DFT results

| Formula | Space group | Case | Theory | Remark | Result |
|---|---|---|---|---|---|
| Al$_{3}$Ga$_{4}$N$_{7}$ | Cm | Zn incorporated on the Ga sublattice (site 4 of 4), 1 out of 8 | HSE06 | - | theoretical largest spacing between adjacent energy levels near the Fermi level 3.566 eV; theoretical highest occupied to lowest unoccupied eigenvalue gap 0.000 eV |
| MoOCl3 | P21/c | Nb substituting for Mo, 1 in 8 | v2-sregTM | doubtful: the moment doesn't fit the electron count, so bands are partly filled on this k-mesh | total spin moment per cell 7.138 Bohr magnetons; largest local spin magnetic moment μ$_{spin}$ 0.816 Bohr magnetons |
| Al$_{7}$AsMn$_{8}$ | Fd$\bar{3}$m | far configuration | HSE06 | doubtful: it includes the strain energy of another functional's geometry | pair interaction energy (negative = attractive) -0.155 eV |
| CdCu$_{2}$GeTe$_{4}$ | I$\bar{4}$2m | Si incorporated on the Te sublattice, 1 out of 16 | HSE06 | - | theoretical highest occupied to lowest unoccupied eigenvalue gap 0.000 eV |
| CoP$_{2}$W(11$\bar{2}$0) surface | P6$_{3}$/mmc | 6.5 Å thick film | N12 | doubtful | near-Fermi-level density of states (DOS, window half-width ≈ 0.2 eV) 0.768 states/eV per atom |
| LaYS$_{3}$ (lanthanum yttrium sulfide) | P2$_{1}$/m | - | HISS | - | theoretical band-gap energy 2.10 eV |
| Sc3CAs | Cmcm | neutral As interstitial, 30-atom cell, from the pure elements | PET-OMat-S (machine-learned potential) | - | defect formation enthalpy ΔH$_{f}$ 1.42 eV |
| 2H-NbSe2 | P63/mmc | Fe substituting for Nb, 1 in 8 | HSE06 | - | total spin moment per cell 4.628 Bohr magnetons; largest local spin magnetic moment μ$_{spin}$ 2.837 Bohr magnetons |
| Ca$_{2}$Ga$_{4}$NiRh$_{3}$ | P$\bar{4}$m2 | neutral Ga antisite on the Ca site, 30-atom cell, chemical potentials of the pure elements | r2SCAN | - | defect formation enthalpy ΔH$_{f}$ 2.23 eV |
| Cu$_{3}$La$_{3}$Pd | C2 | - | HSE12s | - | near-Fermi-level density of states (DOS, window half-width ≈ 0.4 eV) 0.701 states/eV per atom |
| MgY3Co8 | R3m | neutral Y vacancy (next to 12 Co, 3 Mg and 1 Y), 36-atom cell | PBEsol | - | mean outward NN displacement Δr around the defect -0.084 Å; max. displacement of host atoms 0.554 Å |
| Al$_{5}$Mo | R$\bar{3}$c | Ga incorporated on the Al sublattice (next to 9 Al and 3 Mo), 1 out of 40 | HSE06 | - | substitutional energy 0.31 eV |
| CuPt$_{2}$(100) surface | Cmcm | 5.6 Å thick film | SevenNet-l3i5 (machine-learned potential) | - | surface energy 1.59 J m-2 |
| S$_{2}$SnSr(100) surface | P2$_{1}$/m | 8.4 Å thick film | optB86b-vdW | doubtful: it includes the strain energy of another functional's geometry | surface energy 0.63 J m-2 |
| Ba2AuCuAs2 | P-6m2 | (11-20) surface, 6.6 Å film | PET-MAD-S 1.6 (machine-learned potential) | - | surface energy 0.70 J m-2 |
| Ge$_{6}$PbSe$_{6}$SnTe$_{2}$ | Pm | - | r2SCAN | - | ΔH$_{f}$ -0.20 eV per atom |